Calculated properties

When TaC(001)/m-HfO₂(001)/TaC(001) stack with an interstitial H (interface #1, 1.9 Å from the electrode's outermost atomic layer, 7.5×10¹³/cm²) is calculated with HSE (remark: one site in one model; only its sign was checked against measurements), the shift of the electron barrier (positive if the effective work function rises) is 0.14 eV.

We ran optB88-vdW//r²SCAN+rVV10 on the reaction C4H11OSi* + H2O → SiMe3(OMe) + OH* at a full inhibitor layer of methoxytrimethylsilane (bound by SiMe3(OMe) → SiC4H11O* + ½ H2; 2.5 per nm²) on clean ruthenium (0001) surface (A = 1.57 nm² per cell) (remark: r2SCAN+rVV10 missed its lab check on layers' densities and losses; includes a rearrangement of the surface; some of the layer's molecules broke further as it was packed) and found that its activation barrier (from the adsorbed state) is 0.83 eV.

We ran transition-state theory on r²SCAN+rVV10 on the reaction Si-H* + InMe3 → Si-InMe2* + CH4 (ligand exchange on a hydrogen-ended surface) on Si(100)-(2×1), with one H on each dimer atom (1.18 nm² cell) (remark: not checked against measurements) and found that its log10 of the rate of crossing the barrier in s⁻¹ (from the gas at 1 Torr, per free site, 100 °C) is -7.9, its log10 of the rate of crossing the barrier in s⁻¹ (from the gas at 1 Torr, per free site, 200 °C) is -6.2, its log10 of the rate of crossing the barrier in s⁻¹ (from the gas at 1 Torr, per free site, 300 °C) is -5.1, its log10 of the rate of crossing the barrier in s⁻¹ (from the gas at 1 Torr, per free site, 400 °C) is -4.3, its log10 of the rate constant of crossing the barrier in s⁻¹ (from the adsorbed state, 100 °C) is -1.3 and its log10 of the rate constant of crossing the barrier in s⁻¹ (from the adsorbed state, 200 °C) is 1.6.

When the dissociation of Mo(N(CH₃)₂)4* into Mo(CH₃NCH₂)(N(CH₃)₂)3* and H* on Mo(110) with 11.4 preadsorbed O atoms per nm² (in-plane cell area 1.75 nm²) is calculated with RPBE//rev-vdW-DF2 (remark: the layer has a lower arrangement that the search missed; it binds differently on the clean surface), the energy of the transition state less that on the clean surface, both relative to the gas is 1.52 eV.

When a Ga atom (bonded to 4 O; 3.49 Å from the defect) at interstitial H (charge +1; as a hydroxyl; nearest metals Zn at 2.4 Å, Ga at 2.6 Å, Ga at 2.6 Å, Zn at 2.8 Å and Zn at 2.8 Å) in amorphous Ga-Zn oxide (Ga:Zn = 5:1) is calculated with LAK on r²SCAN geometries (remark: such values missed their lab check; a learned potential made the glass), the quadrupole coupling C_Q of ⁷¹Ga is 7.5 MHz.

We ran r²SCAN+rVV10 on perovskite SrTiO3 with 3 Ba for Sr in 4 formula units (lowest arrangement found, (001) film at 0% biaxial strain, space group Pm) (remark: not checked against measurements; for one orientation of the dopants) and found that its largest displacement of O from its ideal site is 0.05 Å.

When a Zn atom (bonded to 4 O and 1 H; to 5 O without the defect; 2.11 Å from the defect) at an O vacancy holding two H (charge 0; as two H on metals; the missing O was bonded to 1 Ga and 3 Zn; nearest metals Ga at 1.8 Å, Zn at 2.0 Å, Zn at 2.2 Å, Zn at 2.2 Å and Ga at 3.0 Å) in amorphous In-Ga-Zn oxide (In:Ga:Zn = 1:3:2) is calculated with LAK on r²SCAN geometries (remark: such values missed their lab check; a learned potential made the glass), the quadrupole coupling C_Q of ⁶⁷Zn is -33.4 MHz.

When an In atom (neighbours O at 2.12, 2.13, 2.14, 2.22 and 2.37 Å; nearest metal Zn at 3.27 Å) in a-In–Ga–Zn–O with cation ratio In:Ga:Zn = 1:1:4 (quenched structure 3, no defects) is calculated with LAK ΔSCF on r²SCAN geometries (remark: not checked against measurements; a learned potential made the glass), the core-level In 3d binding-energy shift (relative to its element's mean in the defect-free film) is 0.31 eV.

When a N substitutional on O (N_O) in InGaZnO₄ (IGZO) (P2/m) (ordered cations, at the O site with nearest neighbours 3 In + 1 Zn (d_avg = 2.12 Å), spin moment 0 μB in the +5 charge state and 1 μB in the +4 charge state) is calculated with HSE (remark: it has rearranged away from the named sites; an unsure charge correction; such barriers missed their lab check, and real ones can be far lower), the Marcus capture barrier (electron capture at charge +5) is 0.28 eV, the classical capture barrier from the configuration-coordinate curves (hole capture at charge +4) is 0.29 eV and the Marcus capture barrier (hole capture at charge +4) is 0.28 eV.

When interstitial H at the (111) twin boundary in MnP-type NiSi (one solute atom per 1.14 nm²) is calculated with RPBE (remark: not checked against measurements), the segregation energy from an interstitial site in bulk NiSi (negative if bound) (most stable site) is -0.71 eV.

We ran rev-vdW-DF2 on CCCHCHCHCO(a) → CCHCHCHCC(a) + O(a) on the Cu(111) facet (remark: not checked against measurements) and found that its reaction energy (each species adsorbed separately) is 0.29 eV.

When the reaction Ti(CH3)2Cp2(g) + 7/2 [AlI3]2(g) + 17/2 H2(g) → Al3Ti(s) + 2 AlCp(g) + 2 Al(CH3)I2(g) + 17 HI(g) is calculated with ωB97M(2) with measured sublimation enthalpies and rev-vdW-DF2's formation energy of the solid (remark: the same calculation in ωB97M-V missed its lab check), the reaction enthalpy at 298 K is 21.05 eV.